DFT results

Q: What does r2SCAN meta-GGA give for Ga3Sc4Sn in Imm2?
A: The plasma frequency is 2.68 eV, the rms Fermi velocity is 2.77 ×10⁵ m/s, the resistivity times mean free path is 21.1 ×10⁻¹⁶ Ω m², the lowest plasma frequency is 2.28 eV, the highest plasma frequency is 3.23 eV and the resistivity times mean free path along best axis is 15.2 ×10⁻¹⁶ Ω m².

Q: What does r2SCAN meta-GGA give for Ga5Mg6Zn in Cmmm?
A: The plasma frequency is 8.71 eV, the rms Fermi velocity is 12.8 ×10⁵ m/s, the resistivity times mean free path is 8.78 ×10⁻¹⁶ Ω m², the lowest plasma frequency is 8.40 eV, the highest plasma frequency is 8.95 eV and the resistivity times mean free path along best axis is 8.51 ×10⁻¹⁶ Ω m².